DFT results

At the r2SCAN level, Sr2Pd3 [Cmce, no. 64] shows an abs. cross section per particle volume (small sphere in water, 400–700 nm) of 18 μm²/μm³ and an abs. cross section per particle volume (small sphere in water, 700–1350 nm) of 5.7 μm²/μm³.
At the r2SCAN level, Fe9ZnGe2 [I4/mmm, no. 139] shows an abs. cross section per particle volume (small sphere in water, 400–700 nm) of 16 μm²/μm³ and an abs. cross section per particle volume (small sphere in water, 700–1350 nm) of 5.8 μm²/μm³.
According to r2SCAN, Hf2AgC [Cmcm, no. 63] has an abs. cross section per particle volume (small sphere in water, 400–700 nm) of 19 μm²/μm³ and an abs. cross section per particle volume (small sphere in water, 700–1350 nm) of 5.8 μm²/μm³.
At the r2SCAN level, Ca3CuIn3Sn2 [P-62m, no. 189] shows an abs. cross section per particle volume (small sphere in water, 400–700 nm) of 14 μm²/μm³ and an abs. cross section per particle volume (small sphere in water, 700–1350 nm) of 4.0 μm²/μm³.
According to r2SCAN, Zr2Ni3PtSi4 [P-4m2, no. 115] has an abs. cross section per particle volume (small sphere in water, 400–700 nm) of 11 μm²/μm³ and an abs. cross section per particle volume (small sphere in water, 700–1350 nm) of 5.5 μm²/μm³.
According to r2SCAN, AuIn6Sn2 [P-62m] has an abs. cross section per particle volume (small sphere in water, 400–700 nm) of 6.3 μm²/μm³ and an abs. cross section per particle volume (small sphere in water, 700–1350 nm) of 1.8 μm²/μm³.
At the r2SCAN level, Sr3In2Sn2 [C2/m] shows an abs. cross section per particle volume (small sphere in water, 400–700 nm) of 17 μm²/μm³ and an abs. cross section per particle volume (small sphere in water, 700–1350 nm) of 5.7 μm²/μm³.
According to r2SCAN, Sc4MgAg3 [Pmmm, no. 47] has an abs. cross section per particle volume (small sphere in water, 400–700 nm) of 26 μm²/μm³ and an abs. cross section per particle volume (small sphere in water, 700–1350 nm) of 9.1 μm²/μm³.
According to r2SCAN, LaMg2AuGa [I4mm, no. 107] has an abs. cross section per particle volume (small sphere in water, 400–700 nm) of 21 μm²/μm³ and an abs. cross section per particle volume (small sphere in water, 700–1350 nm) of 5.1 μm²/μm³.
At the r2SCAN level, Ag7ZnAl4 [C2/m, no. 12] shows an abs. cross section per particle volume (small sphere in water, 400–700 nm) of 15 μm²/μm³ and an abs. cross section per particle volume (small sphere in water, 700–1350 nm) of 3.8 μm²/μm³.
At the r2SCAN level, ZrAu6Al2 [P-3m1, no. 164] shows an abs. cross section per particle volume (small sphere in water, 400–700 nm) of 18 μm²/μm³ and an abs. cross section per particle volume (small sphere in water, 700–1350 nm) of 5.3 μm²/μm³.
At the r2SCAN level, Y2Ir5GeB2 [P4/mbm] shows an abs. cross section per particle volume (small sphere in water, 400–700 nm) of 12 μm²/μm³ and an abs. cross section per particle volume (small sphere in water, 700–1350 nm) of 5.0 μm²/μm³.